{"compound": "NH3* dissociation to NH2* + H* on PF3/Mo(110) with 3.6 PF3 species/nm²", "system": "1.12 nm² cell", "method": "RPBE//rev-vdW-DF2", "remark": "any barrier to entering the layer is left out", "TS energy vs. gas-phase reactant [eV]": 0.10}
{"compound": "elementary step HCOOH* → HCO* + OH* over Ru(10-15) at an (EtCp) precoverage of 1.8 per nm²", "system": "1.69 nm² cell", "method": "optB88-vdW//rev-vdW-DF2", "remark": "the same calculation in rev-vdW-DF2 missed its lab check on clean surfaces' barriers; any barrier to entering the layer is left out", "TS energy vs. gas-phase reactant [eV]": -0.89}
{"compound": "reaction AlH3(N(CH3)3)* → AlH2(N(CH3)3)* + H* on Ir(111) precovered with 2.5 Me-amd per nm²", "system": "1.61 nm² cell, Me-amd: N,N'-dimethylacetamidinate", "method": "optB88-vdW//rev-vdW-DF2", "remark": "the same calculation in rev-vdW-DF2 missed its lab check on clean surfaces' barriers", "TS energy vs. gas-phase reactant [eV]": -2.97}
{"compound": "cleavage of SiH2I2* into SiH2I* + I* on a tetragonal MoSi2(112) slab terminated by Si and pre-covered by 2.4 (CH3)3CN per nm²", "system": "1.65 nm² cell", "method": "rev-vdW-DF2", "remark": "this method missed its lab check on clean surfaces' barriers; any barrier to entering the layer is left out", "TS energy vs. gas-phase reactant [eV]": 0.05}
{"compound": "the reaction Rh(EtCp)(cod)* → Rh(cyclo[C(CHCH3)CHCHCHCH])(cod)* + H* on Rh(100)", "system": "cod: 1,5-cyclooctadiene", "method": "optB88-vdW//rev-vdW-DF2", "remark": "the same calculation in rev-vdW-DF2 missed its lab check", "TS energy vs. gas-phase reactant [eV]": -1.66}